DFT results

r2SCAN0 run on B2Ba2HgO6 in Aea2 finished: energy of sulphidation by H2S = -4.01 eV per H₂S